Calculated properties

Crystal & Space group & Method & Average W-site bond length (6 nearest neighbors) [Å] \\
\hline
CN$_2$Ta$_2$W & #6 & PBE & 2.151 \\
W4S5Te3 & Pm & PBE+D3(BJ) & 2.530 \\
NbWTiVO$_{8}$ & Cm, No. 8 & LDA & 1.960 \\
WNb$_{2}$CN$_{2}$ & C2, No. 5 & PBEsol & 2.204 \\
WReS2Te2 & Pm & PBE+D3(BJ) & 2.566 \\
ordered WSe$_{1.25}$Te$_{0.75}$ & Pm, No. 6 & r2SCAN+D3(BJ) & 2.602 \\
WPtS$_{2}$Se$_{2}$ & P2/m, No. 10 & rVV10 & 2.494 \\
V2TaWC4 & C2/m & PBEsol & 2.163 \\